First-principles data

| Crystal | Space group | Case | Method | Remark | Result |
|---|---|---|---|---|---|
| ordered TiSe$_{1.5}$Te$_{0.5}$ | P$\bar{6}$m2, hexagonal | - | HSEsol | - | density of states within about 0.4 eV of the Fermi level 0.282 states/eV per atom |
| TaNbNi$_2$Si$_2$ | Pmn2$_1$, orthorhombic | at 16 GPa | vdW-DF-cx | - | density of states within about 0.4 eV of the Fermi level 0.556 states/eV per atom |
| FeNiSe4 | P21/c | - | TASK | - | density of states within about 0.4 eV of the Fermi level 0.585 states/eV per atom; spin polarisation near the Fermi level -2.49 %; largest spin moment on one atom 2.032 μB |
| Ni$_6$CuAgGa$_4$ | I4/mmm, tetragonal | - | BEEF-vdW | - | density of states within about 0.4 eV of the Fermi level 0.522 states/eV per atom |
| Na2ScRuO6 | P4/mmm | P4/mmm order with 33% unlike pairs | PBEsol | - | density of states within about 0.4 eV of the Fermi level 0.607 states/eV per atom; spin polarisation near the Fermi level 9.39 %; largest spin moment on one atom 0.112 μB |
| ordered Mo$_{0.5}$W$_{0.5}$N | P$\bar{6}$m2, hexagonal | at 20 GPa | r²SCAN | - | density of states within about 0.4 eV of the Fermi level 0.504 states/eV per atom |
| Pt$_4$Cu$_3$AgPb$_8$ | P$\bar{3}$m1, trigonal | - | vdW-DF2 | - | density of states within about 0.4 eV of the Fermi level 0.492 states/eV per atom |
| Fe$_2$Ni$_9$Sn | P4/mmm, tetragonal | - | HISS | - | density of states within about 0.4 eV of the Fermi level 0.208 states/eV per atom; spin polarisation near the Fermi level 16.70 %; largest spin moment on one atom 3.626 μB |
| Ti$_2$Nb$_3$CrN$_6$ | P3m1, trigonal | - | r²SCAN | - | density of states within about 0.4 eV of the Fermi level 0.398 states/eV per atom; spin polarisation near the Fermi level 1.82 %; largest spin moment on one atom 2.483 μB |
| Al$_7$PN$_2$Sb$_4$ | R3m, rhombohedral | - | PBEsol | - | density of states within about 0.4 eV of the Fermi level 0.189 states/eV per atom |
| FeNbF6 | Fm-3m | no spin | vdW-DF2 | - | density of states within about 0.4 eV of the Fermi level 1.409 states/eV per atom |
| CrSn$_2$O$_6$ | P4$_2$/mnm, tetragonal | -2.4% uniaxial strain along [110] | LDA | - | density of states within about 0.4 eV of the Fermi level 0.251 states/eV per atom; spin polarisation near the Fermi level 99.42 %; largest spin moment on one atom 1.936 μB |
| Fe$_2$Co$_9$Pd | P3m1, trigonal | +2% uniaxial strain along [0001] | MS-PBEl | - | density of states within about 0.4 eV of the Fermi level 0.755 states/eV per atom; spin polarisation near the Fermi level -58.94 %; largest spin moment on one atom 2.735 μB |
| Sc$_6$Zn$_5$Si | Cmmm, orthorhombic | - | N12 | doubtful: the average over energy may be far from the value at the Fermi level itself, and can even change the other way | density of states within about 0.4 eV of the Fermi level 0.731 states/eV per atom |
| Ca$_5$Ga$_2$P$_4$ | Cmce, orthorhombic | - | PBEsol | - | density of states within about 0.4 eV of the Fermi level 0.203 states/eV per atom |
| Ti$_2$SiMoC$_4$ | P3m1, trigonal | -2% biaxial strain in the (0001) plane | LDA | - | density of states within about 0.4 eV of the Fermi level 0.380 states/eV per atom |
| Sc$_2$W$_2$BC$_2$ | P1, triclinic | +1.6% biaxial strain in the (001) plane, other dimensions held | PBEsol | - | density of states within about 0.4 eV of the Fermi level 0.441 states/eV per atom; energy relative to the unstrained cell 9.317 meV/atom; mean in-plane stress, positive in tension 6.855 GPa |
| Ni$_3$AgIn$_4$ | P4/mmm, tetragonal | P4/mmm order with 33% unlike pairs | PBEsol | - | density of states within about 0.4 eV of the Fermi level 0.419 states/eV per atom; energy relative to the Im-3m order -28.70 meV/atom |
| UPdSb$_2$ | P4/nmm, tetragonal | - | LDA | - | density of states within about 0.4 eV of the Fermi level 1.854 states/eV per atom; largest spin moment on one atom 1.711 μB |
| TiFeN | P4/nmm, tetragonal | spins 90° spiral | rVV10 | - | density of states within about 0.4 eV of the Fermi level 0.797 states/eV per atom; largest spin moment on one atom 1.636 μB; energy relative to the parallel start 147.6 meV per Fe atom |
| W$_4$PdGaS$_8$ | F$\bar{4}$3m, cubic | - | HSE06 | doubtful: the average over energy may be far from the value at the Fermi level itself, and can even change the other way | density of states within about 0.4 eV of the Fermi level 0.400 states/eV per atom |
| MnPd9Au2 | P4/mmm | - | LDA | - | density of states within about 0.4 eV of the Fermi level 1.151 states/eV per atom; spin polarisation near the Fermi level 10.52 %; largest spin moment on one atom 3.562 μB |
| CoPt$_2$Ni$_8$ | C2/m, monoclinic | -0.5% biaxial strain in the (010) plane | PBEsol | - | density of states within about 0.4 eV of the Fermi level 1.378 states/eV per atom; spin polarisation near the Fermi level -57.08 %; largest spin moment on one atom 1.882 μB; energy relative to the unstrained cell 0.478 meV/atom; mean in-plane stress, positive in tension -1.421 GPa |
| La2Cu2O5 | Pbam | +1.6% biaxial strain in the (100) plane, other dimensions held | r²SCAN | - | density of states within about 0.4 eV of the Fermi level 0.238 states/eV per atom; energy relative to the unstrained cell 5.737 meV/atom; mean in-plane stress, positive in tension 4.491 GPa |